r²SCAN run on hexagonal Ru in P6_3/mmc, hexagonal, under (11-22)[11-2-3] shear, all other stress components relaxed finished: distance between the Ru-Ru neighbours that the load stretches most (at 17.5% shear strain) = 3.005 Å, distance between the Ru-Ru neighbours that the load stretches most (at 19.2% shear strain) = 3.044 Å, distance between the Ru-Ru neighbours that the load stretches most (at 21% shear strain) = 3.087 Å